Computed values

At the r2SCAN meta-GGA level, Pt6PdCo5 (#65) shows a J_s of 0.93 T and a P(E_F) of -34 %.

According to r2SCAN meta-GGA, Ta8O45S8 (#148) has a J_s of 0.028 T.

At the r2SCAN meta-GGA level, RhLi2Na2O4 (#12) shows a J_s of 0.12 T.

At the r2SCAN+U level, IrAlMnO6 (#163) shows a J_s of 0.14 T and a P(E_F) of 97 %.

At the r2SCAN meta-GGA level, CaIrPt (Imma) shows a J_s of 0.025 T and a P(E_F) of -3 %.

At the r2SCAN+rVV10 level, PdY5Te4 (#87) shows a J_s of 0.024 T and a P(E_F) of -40 %.

According to r2SCAN meta-GGA, NiSc6Si2 (#189) has a J_s of 0.21 T and a P(E_F) of 72 %.

According to r2SCAN+U, Co3Mg2O8 (#186) has a J_s of 0.27 T.